ordered Ta₀.₅Nb₀.₅W (Pmmm, orthorhombic) (biaxially strained by +1.5% in the (001) plane) was studied in SG4, where its mean atomic volume equals 16.7 Å³ per atom.
Within WC, Ni₄In₃Sn₂Sb (P3m1, trigonal) (biaxially strained by -1.2% in the (0001) plane) is found to have an average DOS within approximately ±0.2 eV of the Fermi level of 0.382 states/eV per atom.